| formula | space group | theory | result |
|---|---|---|---|
| HfTaGe | Ima2 | r2SCAN | crystal density 13.41 g cm⁻³; average nearest-neighbor distance 2.698 angstrom; length of lattice vector a 5.254 angstrom; lattice constant b 6.390 angstrom; unit-cell parameter c 6.372 angstrom; mean distance between the germanium site and the 10 closest atoms 2.718 angstrom |
| Cu2HgIn2Se5 | Cm | r2SCAN | crystal density 6.196 g cm⁻³; average nearest-neighbor distance 2.475 angstrom; length of lattice vector a 21.67 angstrom; lattice constant b 4.162 angstrom; unit-cell parameter c 5.874 angstrom; β angle of the conventional unit cell 105.6 ° |